Compound	Space group	Theory	Computed band gap [eV]
CuGa3As2Te2	P-4m2	HSE06+D3	1.08
CuAsTe	Pnma	r²SCAN	0.00
barium magnesium chloride BaMg2Cl6	P-31m	HSE06	6.85
mercury zinc selenide HgZnSe2	R3m	HSE06	0.76
BaCaPb intermetallic	Pnma	HSE06 with spin-orbit coupling	0.35
NaLi8NSe3	Pm-3m	r²SCAN	2.76
strontium yttrium scandium telluride SrYScTe4	Pnma	HSE06	1.23
Sr2O(CN2)	Pnma	r²SCAN	4.19
strontium zinc nitride Sr2ZnN2	I4/mmm	HSE06	1.66
KYC8O8	P4/mcc	r²SCAN	2.59
Hf3O3N2	Cmcm	HSE06	4.58
LaMn4Si2	P42/mnm	r²SCAN	0.00
Ca2(O2)F2	C2/m	HSE06	5.81
ilmenite-type CuVO3	R-3	DD-RSH-CAM with spin-orbit coupling	1.63
disodium ditungstate (Na2W2O7)	Cmc21	HSE06	3.59
GaAlTeS2	Cmc21	HSE06+D3	2.09